Simulation summary

We ran CCSD(T)//ωB97X-D3(BJ) on the loss of F⁻ from TiFCl$_3$ on gas-phase electron attachment to leave neutral TiCl$_3$ (remark: not checked against measurements; some of this molecule's thresholds have a large triples correction) and found that its 0 K thermochemical limit for the reaction is 2.24 eV. When the reaction Mo((CH3)3CN)2(N(CH3)2)2* → Mo((CH3)3CN)(N(CH3)2)2* + (CH3)3CN* on Mo(110) is calculated with optB88-vdW//rev-vdW-DF2 (remark: the same calculation in rev-vdW-DF2 missed its lab check), the barrier height from the adsorbed reactant to the transition state is 0.44 eV and the energy of the activated complex relative to the reactant in the gas phase is -4.24 eV. We ran GGA-PBEsol on the band of the umbrella of GeH3 bonded to Ge (one mode per cell) at the reacting site before the step GeH3* → GeH* + H2(g) (at two bonded surface atoms (Ge-GeH3 and Ge-H)) on otherwise hydrogen-covered silicon (110) face (1.3 nm² surface cell) (remark: not checked against measurements; rough, from few k-points) and found that its absolute IR intensity A per cell (E ∥ surface, both directions summed) is 170 km/mol. We ran ωB97X-D3(BJ) on the homogeneous gas-phase silylation step WF$_6$ + Si$_2$H$_6$ → W(SiH$_3$)F$_5$ + SiH$_3$F and found that its entropy of the singlet transition state relative to the separated reactants at 298 K and 1 bar is -163.8 J/(mol K) and its zero-point vibrational energy contribution to the enthalpy of activation from separated reactants along the singlet path is 11.7 kJ/mol. When an O atom (neighbours Zn at 2.02 Å (which has 5 O), Zn at 2.04 Å (4 O), In at 2.11 Å (4 O), Zn at 2.19 Å (6 O); 2.56 Å from the defect) at interstitial H (charge -1; as H on metal; nearest metals Zn at 1.7 Å, In at 1.8 Å, Zn at 2.6 Å, Ga at 3.2 Å and Zn at 3.2 Å) in amorphous In-Ga-Zn oxide (In:Ga:Zn = 1:1:4) is calculated with LAK on r2SCAN geometries (remark: such values missed their lab check; a learned potential made the glass; usually not the lowest form at this charge), the oxygen-17 quadrupolar coupling C_Q is 3.29 MHz and the asymmetry parameter η of the electric field gradient tensor is 0.89. We ran HSE06 on r2SCAN geometries on an O atom (bonded to 1 In, 1 Ga and 2 Zn; 3.35 Å from the defect) at interstitial H (charge -1; as H on metal; nearest metals Zn at 1.7 Å, Ga at 1.8 Å, Zn at 2.7 Å, Ga at 2.9 Å and Zn at 3.0 Å) in InGaZnO$_4$ in the amorphous state (remark: such values missed their lab check; a learned potential made the glass; usually not the lowest form at this charge) and found that its oxygen-17 quadrupolar coupling C_Q is 1.32 MHz. When the gas-phase dissociative electron attachment e⁻ + SiH3(NsBu2) → SiH3⁻ + NsBu2 is calculated with B2GP-PLYP-D3(BJ)//ωB97X-D3(BJ) (remark: not checked against measurements), the 0 K thermochemical limit for the reaction is 2.45 eV. When an oxygen divacancy in disilicon dinitride oxide (No. 36) (charge -1, spin 1/2, about Cs symmetry, nucleus: Si with 1 O at 1.64 Å and 3 N at 1.72 to 1.73 Å, 3.07 Å from the atom with the most spin, mean of 2 alike) is calculated with HSE (remark: the isotropic part lacks core polarization), the smallest-magnitude principal value of the ²⁹Si hyperfine tensor is -55.7 MHz, the middle principal silicon-29 HFC value by magnitude is -55.9 MHz and the ²⁹Si HF tensor principal value A$_{ii}$ (largest in magnitude) is -62.7 MHz. We ran r²SCAN on an O atom (bonded to 3 In and 1 Zn; 2.72 Å from the defect) at interstitial H (charge +1; as a hydroxyl; nearest metals In at 2.3 Å, Zn at 2.5 Å, In at 2.6 Å, In at 2.6 Å and In at 2.9 Å) in amorphous In-Zn oxide (In:Zn = 1:1) (remark: such values missed their lab check; a learned potential made the glass) and found that its oxygen-17 quadrupolar coupling C_Q is 1.54 MHz and its asymmetry parameter η of the electric field gradient tensor is 0.19. We ran RPBE//rev-vdW-DF2 on the reaction HN(CH3)2* → N(CH3)2* + H* on Si-terminated tetragonal MoSi2(112) precovered with 2.4 N(CH3)2 per nm² (supercell area of 1.24 nm²) and found that its barrier height from the adsorbed reactant to the transition state is 1.17 eV, its E$_{TS}$ − E(separately adsorbed products) is 1.41 eV and its ΔE$_{TS}$ relative to the clean surface (gas-phase reference for both) is 0.51 eV. When slip by 1/3[$\bar{1}$2$\bar{1}$0] on the (10$\bar{1}$1) plane in yttrium (No. 194) is calculated with RPBE on r2SCAN geometries (remark: not checked against measurements), the unstable stacking fault energy γ$_{usf}$ with relaxation only normal to the slip plane is 420 mJ/m². We ran scalar-relativistic LDA on a pair of neutral Ar and In atoms in vacuum (lowest-lying state found, unrestricted orbitals) (remark: unlike r2SCAN's) and found that its net number of unpaired electrons at 0.45 Å is 1. When a Ga vacancy complexed with antisite As on the Ga sublattice in ZB gallium(III) arsenide (most favourable atomic arrangement for each defect charge) is calculated with DD-r2SCAN, the defect relaxation volume in charge state -2 at E$_F$ = E$_{VBM}$ is -8.5 Å3, the relaxation volume (charge state -2, electron reservoir at the CBM) is -45.0 Å3, the biaxial strain coefficient of the formation energy ((001) plane, tensile strain positive) in charge state -2, Fermi energy at the valence-band maximum is 46 meV/%, the dE_f/dε for uniaxial stress ∥ [110] (ε > 0 in tension, q = -2, E$_F$ = E$_{VBM}$, min. over orientations) is 15 meV/% and the strain coefficient of the formation energy (tension positive) for uniaxial loading along [110] with free lateral relaxation, most positive over orientations, charge -2, Fermi level at E$_V$ is 30 meV/%. We ran rev-vdW-DF2//r2SCAN+rVV10 on the reaction PH3(g) → PH2* + H* (dissociative adsorption) at the two atoms of one dimer (bare Si and bare Si) on clean Si(001)-2×1, with one Ga atom just under the site (2.36 nm² cell) (remark: not checked against measurements) and found that its reaction energy from separated reactants to product is -2.06 eV. When LaZn$_4$ (No. 63) (r²SCAN meta-GGA geometry, axes labelled b, a, c from longest to shortest) is calculated with r2SCAN + SOC, the ⟨v$_F$⟩ is 5.24 ×10⁵ m/s. We ran r2SCAN+rVV10 on HfO$_2$ in the polar orthorhombic Pca2_1 structure with Al replacing 6.25% of the cations and O vacancies on 1.56% (compensating) and 1.56% (uncompensated) of the O sites (zero pressure, single Hf$_{30}$Al$_2$O$_{62}$ SQS realization, uniform (no nucleation or domain walls) switching via Pbcm with through-plane O displacement past the cations) (remark: not checked against measurements) and found that its switching barrier E$_b$ is 159.3 meV per formula unit, its total energy change on polarization reversal with the dopant configuration frozen is 36.7 meV per formula unit and its ½ΔP on switching, c-axis component is 71.1 μC/cm². When wurtzite AlN in which Ca replaces 4.17% of the cations and O replaces 4.17% of the anions (zero stress, single Al$_{46}$Ca$_2$N$_{46}$O$_2$ SQS, monodomain state) is calculated with DFT-LDA (remark: the same calculation in r2SCAN+rVV10 missed its lab check), the piezoelectric coefficient d$_{33}$ is 7.3 pm/V, the piezoelectric coefficient d$_{31}$ is -3.0 pm/V, the piezoelectric coefficient d$_{15}$ is -3.5 pm/V and the thin-film piezoelectric coefficient d33,f along c, substrate-clamped is 5.23 pm/V. We ran optB88-vdW//rev-vdW-DF2 on the reaction RhCl(PF3)2(g) + 1/2 H2O(g) → Rh(s) + 2 PF3(g) + 1/4 O2(g) + HCl(g) (remark: this method missed its lab check, putting depositions too far uphill) and found that its electronic energy change of the reaction, ΔE is 1.13 eV, its Gibbs free energy of reaction at 200 °C and 1 bar partial pressure of each gas is -0.24 eV, its Gibbs free energy of reaction at 300 °C and 1 bar partial pressure of each gas is -0.48 eV and its Gibbs free energy of reaction at 400 °C and 1 bar partial pressure of each gas is -0.71 eV. We ran transition-state theory on ωB97M(2)//ωB97M-V with Lindemann falloff on the gas-phase reaction BHBr2 → BBr + HBr (remark: the same calculation in ωB97M-V missed its lab check on main-group rates; the saddle lies below the separated products) and found that its log10 of the rate coefficient in s⁻¹ at 300 °C with N$_2$ as bath gas at 100 Pa is -19.4. When the reaction SiH2I2 → SiH2I* + I* at a full inhibitor layer of aniline (bound by aniline → C6H6N* + ½ H2; 5.4 per nm²), less one molecule per cell, on bare Cu(111) (1.48 nm² cell, gas at 10 Pa) is calculated with transition-state theory on optB88-vdW//r2SCAN+rVV10 (remark: not checked against measurements; from a constrained structure, not a true saddle; the product can fall back, so it assumes a further step that takes 1 s; the top may be a constrained point on the way into the layer; with estimated vibrations), the log10 of the net rate per site in s⁻¹ at 250 °C, ignoring competing reactions is -13.3, the log10 of the net rate per site in s⁻¹ at 400 °C, ignoring competing reactions is -13.1 and the log10 of the net rate per site in s⁻¹ at 550 °C, ignoring competing reactions is -12.9. We ran HSE06-D3(BJ)//r2SCAN+rVV10 on the reaction O-H* + TiBr4 → O-TiBr3* + HBr on amorphous SiO2 with 4.1 OH per nm² (1.45 nm² cell) (remark: not checked against measurements; one patch of a glass that a learned potential made; the slab has a lower form) and found that its ΔE$_{rxn}$ (separated reactants → adsorbed products) is -0.52 eV, its net reaction energy with reactants and products at infinite separation is -0.18 eV and its energy required to desorb the gaseous product is 0.35 eV. We ran r2SCAN+rVV10 on a Si dangling bond (backed by two Si and one O) near the interface of HfO2/SiO2 on Si(001) (0.5 Å into the Si from interface 4, the lower (001) face of Si against SiO2, total charge 0, reaction: Si-H + NH3 → Si-NH2 + H2) (remark: one path at one site in one model; the products have a lower arrangement; not checked against measurements) and found that its E$_{FS}$ relative to isolated neutral passivated site + NH$_3$(g) is -0.14 eV. We ran scalar-relativistic Hartree-Fock on an isolated pair of neutral C and I atoms (lowest electronic state found, relative to the separate atoms) (remark: not checked against measurements) and found that its energy relative to the separated atoms at R = 0.2 Å is 6061.4 eV, its energy relative to the separated atoms at R = 0.25 Å is 3768.4 eV, its energy relative to the separated atoms at R = 0.3 Å is 2484.4 eV, its energy relative to the separated atoms at R = 0.35 Å is 1730.9 eV, its energy relative to the separated atoms at R = 0.4 Å is 1256.8 eV and its energy relative to the separated atoms at R = 0.45 Å is 934.0 eV. When the Ge-Ge bond oxidation by aqueous H$_2$O$_2$ in wet etching of germanium (modeled as a Ge(GeH$_3$)$_3$-GeH$_3$ cluster) (3 extra explicit waters, c(etchant) = 1 mol/L, oxidation in one step) is calculated with ωB97M-V/C-PCM//B3LYP-D4 (remark: this method missed its lab check; the change with temperature is unreliable; B3LYP-D4 and ωB97M-V disagree, so the saddle may be misplaced; probably too high, as this functional overestimates saddles with a long O-O bond; ωB97M-V's barriers for Ge and SiGe are far above those from measured etch rates), the log10(k$_{Eyring}$/s⁻¹) per bond at 80 °C with 1 mol/L etchant is -15.7. When a pair of neutral Ne and V atoms in vacuum (energies in the center-of-mass system, collision at zero impact parameter, lowest state found) is calculated with scalar-relativistic MP2 (remark: not checked against measurements), the distance of closest approach at 1000 eV is 0.4002 angstrom and the distance of closest approach at 3000 eV is 0.2473 angstrom. We ran HSE06 + one-dimensional multiphonon theory on Co substituting for Hf in monoclinic hafnia (overall spin moment 5 μB when the defect charge is 0, 4 μB when it is -1) (remark: the same atoms are lower as another defect; the host also self-traps holes; from an extrapolated curve; near or past the s-wave limit, so it only shows fast capture; such values missed their lab check badly, and real capture can be far faster) and found that its direct MPE hole capture cross section at 300 K (initial charge -1) is 5.2e-13 cm², its direct MPE hole capture cross section at 150 K (initial charge -1) is 1.1e-12 cm², its direct MPE hole capture cross section at 450 K (initial charge -1) is 3.2e-13 cm², its nonradiative hole capture coefficient at 300 K, direct multiphonon emission, for a centre initially in charge state -1 is 3.5e-06 cm³/s and its E$_a$ of the hole-capture cross-section σ$_p$(T) around 300 K (initial charge state q = -1) is -0.03 eV. We ran HSE on F-doped amorphous Ga-Zn-O (one F_O, Ga:Zn = 1:5) (E$_F$ − E$_{CBM}$ = 0, vs. ½F$_2$ and ½O$_2$) (remark: a learned potential made the glass; not checked against measurements) and found that its standard deviation of the site-dependent formation energy for the charge state q = +1 is 0.31 eV. We ran GGA-PBEsol on magnesium-doped TiO$_2$ anatase (2 Mg in place of titanium and 2 vacant oxygen sites in 8 formula units) (lowest-energy arrangement identified, zero stress, space group P21, ideal anatase setting with a ≤ b, monodomain, clamped (constant-strain) response at 0 K) (remark: the same calculation in r2SCAN+rVV10 missed its lab check; the anatase cell is probably only metastable; the anatase cell is partly reconstructed) and found that its average static dielectric constant is 19.6, its static dielectric constant ε$_0$ in the a direction is 16.4, its static dielectric constant along b is 19.1 and its static relative permittivity along the c axis is 23.3. We ran ωB97M-V//ωB97X-D3(BJ) on gaseous HfCl2(acac) (name: (acetylacetonato)dichlorohafnium) (remark: not checked against measurements) and found that its first adiabatic ionization energy is 6.02 eV. We ran transition-state theory on r2SCAN+rVV10 on one Xe atom in FSG (SiOF) with 7 at.% F (modeled as Si$_{36}$F$_8$O$_{68}$) (single-cell bottleneck in a ring containing 11 silicon and 11 oxygen atoms, center-to-nearest-atom distance 2.09 Å in the pristine glass, closest approach 2.99 Å between Xe and O) (remark: not checked against measurements; the glass is a bond-switching model; uncertain by an order of magnitude or more; a real film may be far more permeable) and found that its common logarithm of that cell's permeation coefficient in mol/(m s Pa) for a dilute gas at 25 °C is -38.7, its common logarithm of that cell's permeation coefficient in mol/(m s Pa) for a dilute gas at 200 °C is -29.7, its common logarithm of that cell's permeation coefficient in mol/(m s Pa) for a dilute gas at 400 °C is -25.2 and its common logarithm of that cell's permeation coefficient in mol/(m s Pa) for a dilute gas at 900 °C is -20.5. We ran r2SCAN+rVV10 on two adjacent S vacancies on the same face of suspended single-layer 1T-PtS$_2$ (remark: an unsure charge correction; such values missed their lab check) and found that its double donor level (2+/+) above E$_v$ is -0.56 eV, its double donor level (2+/+) below E$_c$ is 2.63 eV and its Fermi-level position of the +2/+1 charge-state transition, with the vacuum level as zero is -7.24 eV. We ran PW6B95-D3(BJ)//ωB97X-D3(BJ) on the reaction of Pt(CH$_2$CHCH$_2$)$_2$ with HCl to form Pt(CH$_2$CHCH$_2$)Cl and CH$_3$CHCH$_2$ in the gas phase (remark: the same calculation in ωB97M-V missed its lab check on activation energies; a lower saddle may exist) and found that its enthalpy of the singlet transition state relative to the separated reactants at 298 K is 73.4 kJ/mol.